{"compound": "N vacancy in TiN(001)/a-SiO2/TiN(001) with Δn_O = +1.7 nm⁻²", "system": "interface 1, electrode-side interfacial plane, coordination 5 Ti, 8.6×10^13 cm^-2", "method": "LAK", "remark": "one site in one model; only its sign was checked against measurements", "shift of the electron barrier (positive if the effective work function rises) [eV]": -0.02}
{"compound": "an O vacancy in a stack of amorphous Ta2O5 between TiN(001) electrodes", "system": "2.1 Å from the electrode's outer plane at interface 2, at a site bonded to 2 Ta + 1 Ti, 8.6×10¹³ per cm²", "method": "HSE", "remark": "one site in one model; the oxide holds a little charge at the Fermi level; only its sign was checked against measurements", "shift of the electron barrier (positive if the effective work function rises) [eV]": -0.06}
{"compound": "F interstitial in a metal–insulator–metal stack of amorphous Al2O3 with Ru(0001) electrodes", "system": "d = 2.2 Å from the electrode's outermost plane, interface 1, 10.5×10¹³ cm^-2", "method": "GGA-PBEsol", "remark": "one site in one model; another form of the defect shifts it differently; only its sign was checked against measurements", "shift of the electron barrier (positive if the effective work function rises) [eV]": 0.10}
{"compound": "O_i in an m-HfO2(001) stack with TiN(111) electrodes on both sides", "system": "d = 1.3 Å from the electrode's outermost plane, interface 2, 6.3×10¹³ cm^-2", "method": "HSE", "remark": "one site in one model; only its sign was checked against measurements", "shift of the electron barrier (positive if the effective work function rises) [eV]": -0.02}
{"compound": "Pt vacancy in a stack of amorphous HfO2 between Pt(111) electrodes", "system": "outermost electrode layer at interface 1, site coordinated by 1 O + 9 Pt, 9.9×10¹³ cm⁻²", "method": "GGA-PBEsol", "remark": "one site in one model; only its sign was checked against measurements", "shift of the electron barrier (positive if the effective work function rises) [eV]": -0.03}
{"compound": "B interstitial in a Ti3AlC(001)/monoclinic HfO2(001)/Ti3AlC(001) stack", "system": "in the outermost atomic layer of the electrode at interface 1, areal density 7.5×10¹³ cm⁻²", "method": "GGA-PBEsol", "remark": "one site in one model; the oxide holds a little charge at the Fermi level; only its sign was checked against measurements", "shift of the electron barrier (positive if the effective work function rises) [eV]": 0.07}
{"compound": "Ru on Si's site in a stack of amorphous SiO2 between Ru(0001) electrodes with 1.1 more O per nm²", "system": "z = 2.1 Å from the electrode's outer plane, interface 1, 4 O coordination, 10.5×10¹³ cm⁻²", "method": "LAK", "remark": "one site in one model; includes another atom's leaving its site; only its sign was checked against measurements", "shift of the electron barrier (positive if the effective work function rises) [eV]": 0.77}
{"compound": "O interstitial in a TaC(001)/monoclinic HfO2(001)/TaC(001) stack", "system": "embedded 3.9 Å in the electrode at interface 2, 7.5×10¹³ cm⁻²", "method": "HSE", "remark": "one site in one model; only its sign was checked against measurements", "shift of the electron barrier (positive if the effective work function rises) [eV]": -0.01}